Computed values

formula	symmetry	method	result
CaV2O6	No. 12	HSE06 hybrid DFT	computed least direct gap 4.24 eV; computed band gap with spin-orbit coupling 4.12 eV
Sc6CuSb2	P-62m	r2SCAN meta-GGA	magnetisation 0.31 T; spin polarisation at Fermi level 34 %
Li2Sn(OH)6	No. 14	HSE06 hybrid DFT	computed band gap 5.92 eV
Rh2HfGe	I4/mmm	r2SCAN meta-GGA	plasma frequency 2.78 eV; rms Fermi velocity 4.91 ×10⁵ m/s; resistivity times mean free path 38.5 ×10⁻¹⁶ Ω m²; lowest plasma frequency 1.78 eV; highest plasma frequency 4.10 eV; resistivity times mean free path along best axis 19.6 ×10⁻¹⁶ Ω m²